DFT results

| formula | case | theory | remark | result |
|---|---|---|---|---|
| an As vacancy near the interface of Al2O3 on Ga-terminated GaAs(001) | 7.6 Å into the GaAs from interface 1, the upper cation-terminated (001) face of GaAs against Al2O3, at a site bonded to 4 Ga | HSE06 | one site in one model; one charge is only metastable; the defect moves or rebonds away from this site; not converged with the cell's size; this method missed its lab check | -1/-2 trap level above the GaAs valence band edge 1.26 eV; conduction band minimum of GaAs minus the (-1/-2) charge transition level -0.01 eV; -1/-2 trap level above the valence band edge of amorphous Al2O3 3.99 eV; separation between the amorphous Al2O3 conduction-band edge and the -1/-2 trap level, E_C − E_t 1.45 eV |
| Al–Cl bond cleavage in Al(N(CH3)2)3Cl* to give Al(N(CH3)2)3* and Cl* on the Al-terminated (10-11) surface of Ni2Al3 | - | rev-vdW-DF2 | this method puts whole depositions too far uphill | ΔE_r (each adsorbed species calculated separately) -0.36 eV |
| gallium(III) antimonide | copper atom occupying a gallium lattice site, net spin moment: 1 μB for charge -1, 0 μB for charge -2 | DD-r²SCAN | depends on the cell's size | double acceptor level (-1/-2) above E_v 0.28 eV; double acceptor level (-1/-2) below E_c 0.43 eV |
| zircon-type ZrSiO4 | copper atom occupying a silicon lattice site | HSE06 | this method missed its lab check on levels | zero-phonon energy for electron capture at a centre of charge -1 3.86 eV; E_rel (e⁻ capture at q = -1) 1.09 eV; mean phonon energy ħω for electron capture at q = -1 84 meV; lower-bound estimate of the Huang–Rhys parameter S for electron trapping in charge state -1 13.0; classical electron capture barrier ΔE_b (initial charge -1) 1.76 eV; free-to-bound emission peak (radiative electron capture, initial q = -1) 2.77 eV |
| Mo (bcc) sigma-5 (310)[001] symmetric tilt boundary containing Y | one solute per 0.78 nm² of GB, occupying the most loosely packed Mo site | r2SCAN | this method missed its lab check | solute binding energy relative to a substitutional site in bulk Mo, negative if bound -1.09 eV |
| Sc–O bond scission in Sc(OH)F(H2O)-OSc(OH)2(H2O), a molecular model of Sc2O3, via acidic hydrolysis with H3O⁺ in water | microsolvated by 3 additional H2O, c(etchant) = 1 mol/L, bond hydrolysis | ωB97M-V/C-PCM//B3LYP-D4 | this method missed its lab check; the change with temperature is unreliable; the metal has fewer neighbors than in many solids, so may react far more easily than its film; the metal may hold too few waters; ωB97M-V's barriers on metals are below measured ones; forms with a further bridge, which can be much lower, were left out | per-bond log10 TST rate (rate in s⁻¹) for 1 M etchant at T = 80 °C 5.7; per-bond log10 TST rate (rate in s⁻¹) for 1 M etchant at T = 160 °C 7.0 |
| Al2O3/Al0.25Ga0.75N(0001) interface with a nearby oxygen vacancy | 3.1 Å into amorphous Al2O3 from interface 1 (Ga face, (0001), of Al0.25Ga0.75N), site bonded to 3 Al | HSE06 | one site in one model; a metastable level; this method missed its lab check | +1/0 trap level above the Al0.25Ga0.75N valence band edge 2.64 eV; conduction band minimum of Al0.25Ga0.75N minus the (+1/0) charge transition level 1.08 eV; +1/0 trap level above the valence band edge of amorphous Al2O3 3.11 eV; separation between the amorphous Al2O3 conduction-band edge and the +1/0 trap level, E_C − E_t 2.33 eV |
| amorphous oxide of In and Ga in the atomic ratio 1:5 | Ga atom (bonded to 3 O and 1 H; to 4 O without the defect; 1.52 Å from the defect) at an O vacancy holding one H (charge +1; as H on metal; the missing O was bonded to 3 Ga; nearest metals Ga at 1.5 Å, Ga at 1.9 Å, Ga at 3.4 Å, Ga at 3.6 Å and Ga at 3.6 Å) | r2SCAN | such values missed their lab check; a learned potential made the glass; includes a lasting rearrangement of the glass | ⁷¹Ga quadrupolar coupling constant C_Q -32.6 MHz; asymmetry parameter η of the electric field gradient tensor 0.89 |